Crystal, Functional, Remark, Static permittivity of the film along the normal
fcc Cu(100) with an orthorhombic Si₂N₂O(110) overlayer, r2SCAN+rVV10, this method missed its lab check, 5.93